DFT results

Formula; System; Functional; Remark; Ru 3d5/2 relative binding energy (substrate line set to zero) [eV]; Ru 3d5/2 core-level shift excluding final-state screening, relative to the same line of the substrate [eV]; Ru 3d5/2 core-level shift from the substrate line (final-state part only) [eV]
bare (110) face of RuAl; "surface Ru atom (bonded to H, 6 Al and 4 Ru, and to Al of the adsorbate; 0.1 Å above the adsorbate-free surface's top heavy atom; one of 2 alike) beside intact adsorbed AlH3(NMe3), adsorbate coverage of 1.00 per nm²"; r2SCAN ΔSCF on r2SCAN+rVV10 geometries; "its lab check passed, but had no case like this; partly dissociated, with a bond stretched by over 18%"; 0.32; 0.26; 0.06